Li14MnCuO9 in P3, trigonal, (0001)-plane biaxial strain: +2% by r²SCAN (remark: doubtful: the cells may be in different spin or electronic states, so their differences needn't come from the stated change) => DOS near EF (about ±0.4 eV) 0.203 states/eV per atom, spin polarization P close to the Fermi level 18.08 %, maximum site-projected spin moment 3.754 μ_B, strain energy 0.375 meV per atom
TaPt4Se8Te2 in P3m1, trigonal by r2SCAN+D3(BJ) => DOS near EF (about ±0.4 eV) 0.300 states/eV per atom, polycrystalline shear modulus in the Voigt-Reuss-Hill approximation 25.99 GPa, VRH-averaged elastic modulus E 64.44 GPa, C11 151.6 GPa, C12 47.26 GPa, C13 25.31 GPa
SnTiSe4 in P-42c, tetragonal by revTPSS => DOS near EF (about ±0.4 eV) 0.204 states/eV per atom
Hf3Ta2Se9Te in P3m1, trigonal by rVV10 => DOS near EF (about ±0.4 eV) 0.339 states/eV per atom
Sr9Cd4Bi9 in Pbam, orthorhombic by r²SCAN => DOS near EF (about ±0.4 eV) 0.275 states/eV per atom
UCo2Si2 in Fmmm, orthorhombic, (001)-plane biaxial strain: +1% by PBEsol => DOS near EF (about ±0.4 eV) 1.576 states/eV per atom, spin polarization P close to the Fermi level 8.72 %, maximum site-projected spin moment 1.325 μ_B, strain energy 1.538 meV per atom, half-trace of the in-plane stress tensor (compression negative) 0.395 GPa
Ge5Si8C in R3m, rhombohedral, (0001)-plane biaxial strain: -2% by r²SCAN => DOS near EF (about ±0.4 eV) 0.070 states/eV per atom, strain energy 11.04 meV per atom, half-trace of the in-plane stress tensor (compression negative) -4.564 GPa
Rh2Pt2Ni3Al7 in P4/mmm, tetragonal by r²SCAN => DOS near EF (about ±0.4 eV) 0.354 states/eV per atom, polycrystalline shear modulus in the Voigt-Reuss-Hill approximation 69.58 GPa, VRH-averaged elastic modulus E 186.6 GPa, C11 255.9 GPa, C12 148.4 GPa, C13 180.2 GPa
ordered Nb2WSi1.5Ge0.5 in Imma, orthorhombic by PBEsol => DOS near EF (about ±0.4 eV) 0.597 states/eV per atom, configurational energy (Amm2 ordering taken as zero) 2.254 meV per atom
AuCu2GaS4 in P1, triclinic by HSE06 => DOS near EF (about ±0.4 eV) 0.448 states/eV per atom
Nb4Mo8IrRh3 in Cm, monoclinic, (001)-plane biaxial strain: +3% by BLYP => DOS near EF (about ±0.4 eV) 1.158 states/eV per atom
SnPtNi6 in P4/mmm, tetragonal by rSCAN => DOS near EF (about ±0.4 eV) 0.965 states/eV per atom, spin polarization P close to the Fermi level -47.80 %, maximum site-projected spin moment 0.840 μ_B